DFT results

According to DFT-r2SCAN, Mo3MnAl2C2 [P3m1] has a net magnetic moment μ of 0.27 μB/atom. According to DFT-r2SCAN, FeGeOSe [P212121] has a net magnetic moment μ of 0.00 μB/atom. According to r2SCAN+rVV10, Ba5Br5Rh [C2/m] has a net magnetic moment μ of 0.00 μB/atom. At the DFT-r2SCAN level, S2TiV [Pmma] shows a net magnetic moment μ of 0.00 μB/atom. At the DFT-r2SCAN level, Ce2Li3S6U [C2/m] shows a net magnetic moment μ of 0.00 μB/atom. At the DFT-r2SCAN level, Mn4RuW [F-43m] shows a net magnetic moment μ of 0.00 μB/atom. According to DFT-r2SCAN, Mg2N3Pu [Pnma] has a net magnetic moment μ of 0.00 μB/atom. At the DFT-r2SCAN level, Mn5S8Zn [F-43m] shows a net magnetic moment μ of 0.79 μB/atom. According to DFT-r2SCAN, CuPb2PuS5 [Cmc21] has a net magnetic moment μ of 0.00 μB/atom. At the DFT-r2SCAN level, As4MnRu [P2/m] shows a net magnetic moment μ of 0.00 μB/atom. At the DFT-r2SCAN level, Ag4Y3 [I4/mmm] shows a net magnetic moment μ of 0.00 μB/atom. At the r2SCAN+U level, Ba2Fe2O5 [C2/c] shows a net magnetic moment μ of 0.00 μB/atom. According to r2SCAN+U, MgFeGeO4 [Imma] has a net magnetic moment μ of 0.00 μB/atom. According to DFT-r2SCAN, Co16VY2 [R3m] has a net magnetic moment μ of 1.29 μB/atom. At the DFT-r2SCAN level, Cs2(O2)(OH) [Fmmm] shows a net magnetic moment μ of 0.00 μB/atom. At the DFT-r2SCAN level, NbTaVW [Pmmm] shows a net magnetic moment μ of 0.00 μB/atom. At the r2SCAN+U+rVV10 level, Tl3VBr7 [C2] shows a net magnetic moment μ of 0.10 μB/atom. According to DFT-r2SCAN, Au2Zr [I4/mmm] has a net magnetic moment μ of 0.00 μB/atom. According to DFT-r2SCAN, C3Cr2Gd2 [C2/m] has a net magnetic moment μ of 0.00 μB/atom. At the r2SCAN+U level, CsO5Sr2U [Immm] shows a net magnetic moment μ of 0.00 μB/atom. According to DFT-r2SCAN, CoHfRhZn [F-43m] has a net magnetic moment μ of 0.00 μB/atom. At the DFT-r2SCAN level, Ba2F2Fe2OSe2 [I4/mmm] shows a net magnetic moment μ of 0.00 μB/atom. According to r2SCAN+rVV10, RbKNbCl6 [P-31c] has a net magnetic moment μ of 0.11 μB/atom. At the DFT-r2SCAN level, CdCe2Na3S6 [C2/m] shows a net magnetic moment μ of 0.00 μB/atom.